Calculated properties

* AlInSi2O7 [C2]: r²SCAN+rVV10 volume 10.6 Å³/atom
* SrCa2PbSe4 [P2/m]: GW (G0W0@PBEsol) calculated band gap 3.03 eV
* Sc2ZnIn [#123]: rMS-RPBEl density of states within about 0.2 eV of the Fermi level 0.716 states/eV per atom, mean Fermi velocity 3.132 10⁵ m/s
* In3AlAs4 [#115]: r²SCAN+D4+SOC volume 26.7 Å³/atom
* Ba2Ag2S2Se [C2/m]: SevenNet-l3i5 (machine-learned potential) formation energy -1.24 eV/atom
* Au3Cu5 [#65]: DFT-HSE06 density of states within about 0.2 eV of the Fermi level 0.232 states/eV per atom
* Ti3MoCu2 [P-3m1]: DFT-HSE06 (remark: doubtful: it includes the strain energy of another functional's geometry) formation energy -0.01 eV/atom
* RbLiHgF6 [#149]: PET-MAD-S 1.6 (machine-learned potential) bulk modulus 27 GPa